Simulation summary

- low-density amorphous InGaZnO$_4$ (5.24 g/cm³), In atom (bonded to 5 O at 2.05 to 2.38 Å), defect-free, quenched sample 8: LAK on r2SCAN geometries (remark: such values missed their lab check, which had only other elements; a learned potential made the glass) quadrupole coupling C_Q of ¹¹⁵In 142 MHz
- non-crystalline In–Ga–Zn oxide with [In]:[Ga]:[Zn] = 1:3:6, In atom (with a share of the trapped electrons; neighbours O at 2.12, 2.19, 2.27 and 2.44 Å; nearest metal Zn at 3.04 Å; 2.59 Å from the defect) at interstitial H (charge -1; as a hydroxyl; nearest metals Zn at 2.5 Å, Ga at 2.5 Å, In at 2.6 Å, Zn at 2.6 Å and Zn at 2.9 Å): r2SCAN (remark: such values missed their lab check, which had only other elements; a learned potential made the glass; metals trap two of the electrons, and in HSE06 such forms are almost never as stable as charge +1; includes a lasting rearrangement of the glass) quadrupole coupling C_Q of ¹¹⁵In -192 MHz, field-gradient asymmetry η 0.41
- indium zinc oxide (amorphous, 1 In per 5 Zn), In atom (bonded to 5 O; 3.42 Å from the defect) at an O vacancy holding one H (charge -1; as H on metal; the missing O was bonded to 4 Zn; nearest metals Zn at 1.8 Å, Zn at 1.9 Å, Zn at 2.1 Å, Zn at 2.7 Å and Zn at 3.1 Å): LAK on r2SCAN geometries (remark: such values missed their lab check, which had only other elements; a learned potential made the glass; it may ionize in a larger cell; metals trap two of the electrons, and in HSE06 such forms are almost never as stable as charge +1) quadrupole coupling C_Q of ¹¹⁵In 177 MHz
- non-crystalline In$_2$O$_3$, In atom (bonded to 5 O at 2.08 to 2.23 Å) (the higher in coupling of 2 such), defect-free, quenched sample 2: r2SCAN with semicore states (remark: such values missed their lab check, which had only other elements; a learned potential made the glass) quadrupole coupling C_Q of ¹¹⁵In -151 MHz
- non-crystalline In–Ga–Zn oxide with [In]:[Ga]:[Zn] = 5:1:6, In atom (bonded to 6 O at 2.14 to 2.34 Å), defect-free, quenched sample 3: HSE06 on r2SCAN geometries (remark: such values missed their lab check, which had only other elements; a learned potential made the glass) quadrupole coupling C_Q of ¹¹⁵In -47 MHz
- non-crystalline In–Ga–Zn oxide with [In]:[Ga]:[Zn] = 3:1:1, In atom (bonded to 5 O; 3.74 Å from the defect) at an O vacancy holding one H (charge -1; as H on metal; the missing O was bonded to 2 In and 1 Zn; nearest metals Ga at 1.1 Å, Zn at 1.8 Å, Zn at 2.0 Å, In at 3.3 Å and Zn at 3.4 Å): r2SCAN (remark: such values missed their lab check, which had only other elements; a learned potential made the glass; it may ionize in a larger cell; metals trap two of the electrons, and in HSE06 such forms are almost never as stable as charge +1) quadrupole coupling C_Q of ¹¹⁵In 307 MHz, field-gradient asymmetry η 0.54
- non-crystalline In–Ga–Zn oxide with [In]:[Ga]:[Zn] = 4:1:1, In atom (bonded to 5 O at 2.02 to 2.29 Å), defect-free, quenched sample 1: r2SCAN with semicore states (remark: such values missed their lab check, which had only other elements; a learned potential made the glass) quadrupole coupling C_Q of ¹¹⁵In -266 MHz
- non-crystalline In–Ga–Zn oxide with [In]:[Ga]:[Zn] = 3:1:2, In atom (bonded to 6 O; 2.88 Å from the defect) at interstitial H (charge -1; as a hydroxyl; nearest metals Zn at 2.3 Å, Zn at 2.5 Å, In at 2.6 Å, In at 2.6 Å and In at 2.9 Å): HSE06 on r2SCAN geometries (remark: such values missed their lab check, which had only other elements; a learned potential made the glass; it may ionize in a larger cell; metals trap two of the electrons, and in HSE06 such forms are almost never as stable as charge +1; the sign means little, as η is near 1) quadrupole coupling C_Q of ¹¹⁵In -301 MHz
- indium zinc oxide (amorphous, 5 In per 1 Zn), In atom (bonded to 6 O; 3.09 Å from the defect) at interstitial H (charge +1; as a hydroxyl; nearest metals In at 2.5 Å, In at 2.7 Å, In at 2.8 Å, In at 2.8 Å and In at 2.9 Å): r2SCAN (remark: such values missed their lab check, which had only other elements; a learned potential made the glass) quadrupole coupling C_Q of ¹¹⁵In -178 MHz, field-gradient asymmetry η 0.69
- non-crystalline In–Ga–Zn oxide with [In]:[Ga]:[Zn] = 2:3:1, In atom (bonded to 6 O; 3.22 Å from the defect) at an O vacancy holding two H (charge 0; as two H on metals; the missing O was bonded to 1 In and 2 Ga; nearest metals Ga at 1.8 Å, In at 2.1 Å, Ga at 2.5 Å, Zn at 3.3 Å and Ga at 3.4 Å): r2SCAN (remark: such values missed their lab check, which had only other elements; a learned potential made the glass) quadrupole coupling C_Q of ¹¹⁵In -217 MHz, field-gradient asymmetry η 0.13
- indium zinc oxide (amorphous, 1 In per 1 Zn), In atom (bonded to 5 O; 3.94 Å from the defect) at an O vacancy (charge 0; the missing O was bonded to 1 In and 3 Zn; nearest metals Zn at 1.4 Å, Zn at 1.8 Å, Zn at 1.9 Å, In at 2.3 Å and Zn at 3.0 Å): LAK on r2SCAN geometries (remark: such values missed their lab check, which had only other elements; a learned potential made the glass) quadrupole coupling C_Q of ¹¹⁵In 148 MHz
- non-crystalline In–Ga–Zn oxide with [In]:[Ga]:[Zn] = 2:1:2, In atom (bonded to 6 O; 3.02 Å from the defect) at interstitial H (charge -1; as a hydroxyl; nearest metals Ga at 2.4 Å, Zn at 2.4 Å, Zn at 2.6 Å, Zn at 2.7 Å and Zn at 2.9 Å): LAK on r2SCAN geometries (remark: such values missed their lab check, which had only other elements; a learned potential made the glass; metals trap two of the electrons, and in HSE06 such forms are almost never as stable as charge +1; includes a lasting rearrangement of the glass; the sign means little, as η is near 1) quadrupole coupling C_Q of ¹¹⁵In 100 MHz
- indium gallium oxide (amorphous, 3 In per 1 Ga), In atom (bonded to 6 O; 3.55 Å from the defect) at interstitial H (charge +1; as a hydroxyl; nearest metals In at 2.7 Å, In at 2.8 Å, In at 2.8 Å, Ga at 3.0 Å and In at 3.2 Å): HSE06 on r2SCAN geometries (remark: such values missed their lab check, which had only other elements; a learned potential made the glass; includes a lasting rearrangement of the glass) quadrupole coupling C_Q of ¹¹⁵In -146 MHz
- non-crystalline In–Ga–Zn oxide with [In]:[Ga]:[Zn] = 5:1:3, In atom (bonded to 5 O; 3.27 Å from the defect) at interstitial H (charge -1; as H on metal; nearest metals Zn at 1.7 Å, In at 1.7 Å, Zn at 2.5 Å, In at 3.1 Å and In at 3.3 Å): r2SCAN (remark: such values missed their lab check, which had only other elements; a learned potential made the glass; usually not the lowest form at this charge) quadrupole coupling C_Q of ¹¹⁵In 147 MHz, field-gradient asymmetry η 0.87
- non-crystalline In–Ga–Zn oxide with [In]:[Ga]:[Zn] = 4:2:3, In atom (bonded to 6 O; 3.21 Å from the defect) at interstitial H (charge -1; as H on metal; nearest metals Zn at 1.7 Å, In at 2.0 Å, Zn at 2.4 Å, Ga at 3.2 Å and In at 3.2 Å): LAK on r2SCAN geometries (remark: such values missed their lab check, which had only other elements; a learned potential made the glass; usually not the lowest form at this charge) quadrupole coupling C_Q of ¹¹⁵In -152 MHz
- amorphous In-Ga-Zn oxide (In:Ga:Zn = 1:1:4), In atom (bonded to 5 O and 1 H; to 5 O without the defect; 2.21 Å from the defect) at an O vacancy holding one H (charge -1; as H on metal; the missing O was bonded to 1 In, 1 Ga and 1 Zn; nearest metals Ga at 2.0 Å, In at 2.1 Å, Zn at 2.4 Å, In at 3.2 Å and Zn at 3.5 Å): LAK on r2SCAN geometries (remark: such values missed their lab check, which had only other elements; a learned potential made the glass; it may ionize in a larger cell; metals trap two of the electrons, and in HSE06 such forms are almost never as stable as charge +1) quadrupole coupling C_Q of ¹¹⁵In -264 MHz